Calculated properties

Within transition-state theory with Eckart tunneling on ωB97M-V//ωB97X-D3(BJ), the reaction of NbCl₅ with SiH₂Cl₂ to form Nb(SiHCl₂)Cl₄ and HCl in the gas phase (remark: not checked against measurements) is found to have a log10 of the rate constant in cm³ molecule⁻¹ s⁻¹ (100 °C, high-pressure limit) of -33.1, a log10 of the rate constant in cm³ molecule⁻¹ s⁻¹ (200 °C, high-pressure limit) of -29.2, a log10 of the rate constant in cm³ molecule⁻¹ s⁻¹ (300 °C, high-pressure limit) of -26.6 and a log10 of the rate constant in cm³ molecule⁻¹ s⁻¹ (400 °C, high-pressure limit) of -24.8.
gaseous Mo(tBu)Cl5⁻ (doublet, rearranged, anion of: (tert-butyl)pentachloromolybdenum) was studied in ωB97X-D3(BJ) (remark: lacks the spin-orbit correction), where its shortest Mo-Cl distance equals 2.327 Å.
the loss of one CH₃CH(CH₂)CH₃ ligand from Al(CH₃CH(CH₂)CH₃)3F* to form Al(CH₃CH(CH₂)CH₃)2F* + CH₃CH(CH₂)CH₃* on the aluminum/rhodium-terminated RhAl(110) facet was studied in rev-vdW-DF2 (remark: this method puts whole depositions too far uphill), where its reaction energy (each species adsorbed separately) equals -0.69 eV.
the gas-phase dissociative ionization e⁻ + Ru(CO)4(PMe3) → Ru(CO)4 + PMe3⁺ + 2 e⁻ was studied in B2GP-PLYP-D3(BJ)//ωB97X-D3(BJ) (remark: not checked against measurements), where its thermochemical threshold energy at 0 K equals 9.88 eV.
Potassium at an interstitial site (Kᵢ) in GeSi₃ [P4̄m2, tetragonal] (an ordered alloy) was studied in r2SCAN with HSE06 band edges + a hydrogenic model with r2SCAN's band mass (remark: a lower state may be missing; this method missed its lab check), where its transition level above valence band (+1/0) equals 0.90 eV and its transition level below conduction band (+1/0) equals 0.03 eV.
Gd-doped antipolar orthorhombic Pbca Hf₀.₅Zr₀.₅O₂ with 6.25% Gd on the cation sites and 1.56% charge-compensating O vacancies on the O sites (clamped to the polar phase's (111) plane at 0% biaxial strain, in its own lowest orientation, one quasi-random Hf15Zr15Gd2O63 cell) was studied in HSE06 on r2SCAN+rVV10 geometries (remark: not checked against measurements; 4f levels left out), where its calculated band gap (counting any defect levels) equals 5.04 eV.
anatase TiO2 with 4 La for Ti and 2 O vacancies in 8 formula units (lowest arrangement found, stress-free, space group P21/c) was studied in DD-PBE0 on r2SCAN+rVV10 geometries (remark: not checked against measurements; the anatase cell is probably only metastable; the anatase cell is partly reconstructed), where its calculated band gap equals 6.43 eV.
the surface step cyclo[CH(SiH₂)CHCHCHCH]* → cyclo[CH(SiH)CHCHCHCH]* + H* on the Ni-terminated δ-Ni₂Si(100) surface, axes b < a < c was studied in optB88-vdW//rev-vdW-DF2 (remark: the same calculation in rev-vdW-DF2 missed its lab check), where its activation barrier from the adsorbed reactant equals 0.29 eV.